DFT results

Crystal & Symmetry & Functional & Remark & Volume [Å³ per atom] \\
\hline
Ir3PtAl4 & Pmmm, #47 & PET-OMat-S (machine-learned potential) & - & 14.0 \\
La3AuAg3 & Imm2, #44 & r2SCAN meta-GGA & - & 27.2 \\
SnGeSSe3 & P21/m, #11 & rVV10 & doubtful: it relaxed to a cell whose proportions differ from the given one's by over 8% & 24.6 \\
GeSiO4 & P-421m, #113 & DFT (PBEsol) & - & 8.6 \\
FeCo6Ni2 & Immm & SevenNet-l3i5 (machine-learned potential) & - & 10.9 \\
MoOI4 & I4/m, #87 & DFT-LDA & - & 27.3 \\
SrPb2B3P3O15 & C2, #5 & DFT (PBEsol) & - & 11.8 \\
Ca2SF2 & P-3m1, #164 & HSE06 hybrid DFT & - & 17.4 \\
Y2Fe2CSn2 & C2/m & r2SCAN meta-GGA & - & 18.6 \\
KPtF6 & R-3, #148 & DFT (PBEsol) & - & 14.7 \\
LaYO3 & R-3 & MACE-MPA-0 (machine-learned potential) & - & 16.4 \\
Hf2Ni3Cu4 & C2/m & DFT (PBEsol) & - & 12.8 \\